First-principles data

At the r2SCAN with a full core hole level, the O atom (of those within 4 Å) whose 1s level changes most at an O vacancy (charge 0) in amorphous indium gallium zinc oxide with an atomic ratio of In:Ga:Zn = 1:4:1 (remark: such values missed their lab check; a learned potential made the glass; some sites may ionize in a larger cell; some sites include a lasting rearrangement of the glass) shows a center of gravity of the O K-edge absorption between 528 and 548 eV, averaged over the 8 sites with 1 In and 2 Ga nearest neighbors (1 eV broadening, calibrated against the experimental ZnO peak) of 538.61 eV, a normalized first moment of the O K-edge absorption spectrum over 528–548 eV (1 eV broadening, calibrated to the measured ZnO peak, 3-site average for O bound to 1 In, 1 Ga and 1 Zn) of 538.73 eV, an E<sub>onset</sub>(defect) − E<sub>onset</sub>(defect-free) for the O K edge of the same atom, averaged over 32 sites of -0.29 eV, a displacement of the oxygen K-edge absorption threshold energy from the same atom's defect-free value, minimum over 32 sites of -1.13 eV, a displacement of the oxygen K-edge absorption threshold energy from the same atom's defect-free value, maximum over 32 sites of 0.78 eV and an O K-edge onset shift std. dev. (1σ, 32 sites) of 0.38 eV. According to r2SCAN with half a core hole, a random O atom in non-crystalline InGaZnO<sub>4</sub> formed by cooling at 3 kelvin per picosecond (defect-free) (remark: such values missed their lab check; a learned potential made the glass) has a normalized first moment of the O K-edge absorption spectrum over 528–548 eV (1 eV broadening, calibrated to the measured ZnO peak, 4-site average for O bound to 1 In, 1 Ga and 2 Zn) of 538.80 eV and a center of gravity of the O K-edge absorption between 528 and 548 eV, averaged over the 3 sites with 1 In and 3 Zn nearest neighbors (1 eV broadening, calibrated against the experimental ZnO peak) of 538.74 eV.